Simulation summary

## Co1 Ge2 Ni3 Si2 (No. 6), +2.25% (001) biaxial strain, out-of-plane dimension fixed
DFT-PBEsol results
near-Fermi-level density of states (DOS, window half-width ≈ 0.2 eV): 0.307 states/eV per atom
strain energy Es: 15.00 meV atom⁻¹
average of the two in-plane principal stresses (tension taken as positive): 8.218 GPa

## Cd1 Mg1 O4 Zn2 (No. 6)
PBE0@PBE results
theoretical lowest direct bandgap: 3.093 eV

## Fe1 Ga1 (No. 221)
DFT (LDA) results
magnetization M: 0.31 μ_B/atom

## In1 O3 Sc1 (No. 155)
SevenNet-l3i5 (machine-learned potential) results
formation energy from the elements: -2.53 eV atom⁻¹